Computed values

PBE predicts that an indium nitride(110) slab [No. 216] (8.9 Å thick layer) has an electron affinity of 4.75 eV. Experiment gives InN (P63mc) an electron affinity of 5.8 eV.